## B2 FeAl, +2% strain along the [001] axis, no transverse cell relaxation
GGA-PBE results
total magnetic moment per atom: 0.37 μB per atom

## TaCrN2 (P4/mmm), +4.5% biaxial strain in the (001) plane, other dimensions held
optB86b-vdW results
total magnetic moment per atom: 0.68 μB per atom